Computed values

At the r²SCAN+rVV10 level, AgSbTe₃ (space group No. 194) shows a mass per unit volume of 6.89 g/cm^3, a signed distance to the hull of all other phases (positive above) of 212 meV atom⁻¹, an E_coh of 2.57 eV atom⁻¹ and a density of states at the Fermi level of 0.69 per eV per atom.
At the r²SCAN level, Ta₃Fe₆GaSn₂ (space group No. 71) shows a largest local moment of 1.95 μB, a magnetic polarization J of 0.00 T, an unsigned degree of spin polarisation at EF of 0.00 % and a min(E_non-FM) − EFM of -187 meV per magnetic atom.